Computed values

formula & space group & case & functional & remark & result \\
\hline
monoclinic La$_{4}$ZrSc$_{3}$Bi$_{2}$Sb$_{2}$ & C2 & - & PET-OMat-S (machine-learned potential) & - & incompressibility 59 GPa \\
wurtzite boron phosphide(10-10) surface & - & 16.5 Å film & PBEsol & - & VBM depth below vacuum 4.9 eV \\
AgZn4 & C2/m & (001) surface, 5.5 Å film & HSE12s & - & theoretical energy gap 0.0 eV \\
tetragonal MgMnPd$_{6}$ & I4mm & - & HSE06 & - & mean density of states in a window of roughly ±0.4 eV centred on E$_{F}$ 0.435 states/eV per atom; degree of spin polarisation around E$_{F}$ -40.41 %; maximum site-projected spin moment 4.470 μB \\
Mo7Cr & R-3m & neutral Mo-on-Cr antisite, 32-atom cell & mBEEF & - & mean density of states in a window of roughly ±0.4 eV centred on E$_{F}$ 0.655 states/eV per atom \\
monoclinic Na$_{2}$CoSnO$_{4}$ & P2/m & point defect $\mathrm{Pb_{Sn}}$, 1 in 4 & r2SCAN & - & ΔE$_{sub}$ 2.6 eV \\
PdNiSb & F-43m & - & PBEsol & - & elastic constant C$_{44}$ 14.84 GPa; Poisson's ratio (Voigt–Reuss–Hill average) 0.440; longitudinal wave velocity of the polycrystalline aggregate 4.226 km s⁻¹; speed of sound (shear waves, polycrystal) 1.385 km s⁻¹; Θ$_{D}$ (elastic) 183.4 K \\
tetragonal ScAsS(100) surface & P4/nmm & 7.3 Å film & r2SCAN+D3(BJ)-ATM & - & electron affinity χ 4.3 eV \\
monoclinic Ge$_{3}$Si & C2 & point defect $\mathrm{Al_{Si}}$ (next to 3 Ge and 1 Si), 1 in 6 & OFR2 & doubtful: it includes the strain energy of another functional's geometry & ΔE$_{sub}$ 0.4 eV \\
TaMo3ReS10 & Cm & sheet, 2 layers & r2SCAN+rVV10 & doubtful & electron affinity χ 4.9 eV \\
rhombohedral Y$_{7}$RuI$_{12}$ & R-3 & point defect $\mathrm{Zr_{Y}}$ (6-fold site), 1 in 14 & r2SCAN & - & ΔE$_{sub}$ 2.0 eV \\
monoclinic ScSe$_{2}$(001) surface & C2/m & 5.2 Å film & LDA & doubtful: it includes the strain energy of another functional's geometry & γ$_{surf}$ 0.4 J/m² \\